Calculated properties

Task: estimate the r2SCAN meta-GGA result for Sc6As2TeS3 in C2/m, no. 12.
Answer: imaginary dielectric function ε_2 (interband only) at 3 eV 6.9 and imaginary dielectric function ε_2 (interband only) at 5 eV 7.9

Q: What does r2SCAN+U give for Co4CaO8 in C2/m, no. 12?
A: The first-neighbor distance r(Co–O) is 1.77 Å and the first-neighbor distance r(Ca–O) is 2.53 Å.

Q: What does r2SCAN meta-GGA give for CaSrB12 in Fm-3m, no. 225?
A: The strontium electric field gradient (V_zz) is 0.00 ×10²¹ V/m², the calcium electric field gradient (V_zz) is 0.00 ×10²¹ V/m², the boron electric field gradient (V_zz) is -1.16 ×10²¹ V/m², the B quadrupolar asymmetry parameter η_Q is 0.04, the magnitude of C_Q(B) is 1.14 MHz and the position of the highest-frequency peak in the boron NQR spectrum is 0.571 MHz.

Task: estimate the r2SCAN meta-GGA result for CsAl(SO4)2 in P-3m1.
Answer: E_above_hull 31 meV atom⁻¹, cohesive energy E_c 4.77 eV/atom and density ρ 3.15 g/cm3

Task: estimate the r2SCAN meta-GGA result for GaPd2Mg6 in Immm, no. 71.
Answer: imaginary dielectric function ε_2 (interband only) at 0.5 eV 142, imaginary dielectric function ε_2 (interband only) at 0.75 eV 81, imaginary dielectric function ε_2 (interband only) at 1 eV 50, imaginary dielectric function ε_2 (interband only) at 1.25 eV 36, imaginary dielectric function ε_2 (interband only) at 1.5 eV 27 and imaginary dielectric function ε_2 (interband only) at 2 eV 14

Q: What does r2SCAN meta-GGA give for CrMo6Nb in Amm2, no. 38?
A: The Nb 4d projected DOS at the Fermi level (states/eV per Nb atom) is 0.30, the Mo 4d projected DOS at the Fermi level (states/eV per Mo atom) is 0.35 and the Cr 3d projected DOS at the Fermi level (states/eV per Cr atom) is 0.53.

Q: What does r2SCAN meta-GGA give for GaIn2Ag8 in C2/m, no. 12?
A: The shear modulus G is 19.7 GPa, the E-modulus is 55.2 GPa, the Poisson's ratio is 0.40, the density ρ is 9.73 g/cm3, the hydrostatic bulk modulus is 90.5 GPa and the universal anisotropy factor A_U is 4.3.

Q: What does r2SCAN meta-GGA give for Sn2Gd2O7 in Fd-3m, no. 227?
A: The electron effective mass m_n* (density of states) is 0.36 mₑ, the effective density of states at the conduction band edge at 300 K is 5.4e+18 cm⁻³, the energy separation to the next conduction band of the same spin is 0.93 eV, the effective mass of holes is 2.0 mₑ, the hole DOS effective mass is 4.7 mₑ and the VB effective density of states at 300 K is 2.6e+20 cm⁻³.